Calculated properties

With optB86b-vdW, we obtain for a bilayer of SnSSe (S-Sn-Se from the bottom) on GaSe in AbbA AbC stacking (sites lettered from the bottom, anions in capitals, strained to a common lattice) (remark: not checked against measurements) a change in electrostatic potential from the bottom vacuum to the top vacuum of 266.6 mV.